First-principles data

## Li<sub>2</sub>MnSnSe<sub>4</sub> (I-4), +3% biaxial (001) strain at constant perpendicular cell length
SCAN results
net spin moment: 0.00 μ_B/atom

## CsBr<sub>2</sub> (C2/m), lattice parameters set to FrBr<sub>2</sub> values
r²SCAN results
calculated lowest direct bandgap: 2.320 eV

## MgPt<sub>2</sub>Zn<sub>3</sub> (Cmmm)
WC results
density of states within about 0.4 eV of the Fermi energy: 0.325 states/eV per atom

## HfNbTi<sub>2</sub>C<sub>4</sub> (Cmmm)
GGA-PBEsol results
lowest zone-centre optic mode frequency (negative when imaginary): 171.1 1/cm
electron-phonon mass enhancement parameter λ: 0.439
conduction-electron mean free path at 300 K: 7.664 nm